Calculated properties

r²SCAN gives an O atom (neighbours Zn at 1.85 Å (which has 3 O), In at 2.08 Å (6 O), In at 2.12 Å (5 O); 2.79 Å from the defect) at interstitial H (charge 0; as H on metal; nearest metals Zn at 1.7 Å, Ga at 2.0 Å, Zn at 3.3 Å, Zn at 3.7 Å and In at 3.7 Å) in underdense amorphous InGaZnO4 of density 4.75 g/cm³ (remark: a learned potential made the glass; the structure isn't a minimum in HSE06; this form is never the stable one in HSE06) an isotropic ¹⁷O hyperfine coupling of -22.9 MHz, a principal ¹⁷O hyperfine value (smallest in size) of -3.2 MHz, a principal ¹⁷O hyperfine value (middle in size) of -3.8 MHz and a principal ¹⁷O hyperfine value (largest in size) of -61.7 MHz.
r²SCAN on HSE06 geometries gives aluminum on the silicon site next to carbon on the silicon site in alpha-quartz silica (charge 0, spin 1/2, about C1 symmetry, nucleus: O with 1 Si at 1.66 Å, with the most spin) a quadrupole coupling eQVzz/h of ¹⁷O of -15.3 MHz and a net spin on the atom (in its Voronoi cell) of 0.901 electrons.
transition-state theory on rev-vdW-DF2//r²SCAN+rVV10 predicts that the reaction [C2H5S]* + Ru(tmm)(CO)3 → [C2H5S]Ru(tmm)(CO)2* + CO (Ru(tmm)(CO)3 = tricarbonyl(trimethylenemethane)ruthenium) at a full inhibitor layer of ethanethiol (bound by EtSH → C2H5S* + ½ H2; 6.3 per nm²) on clean (0001) surface of ruthenium (1.57 nm² surface unit cell, gas-phase pressure of 10 Pa) (remark: not checked against measurements; from a constrained structure, not a true saddle; with estimated vibrations) has a log10 of the rate constant of the reaction from the adsorbed state in s⁻¹ (250 °C) of -37.6.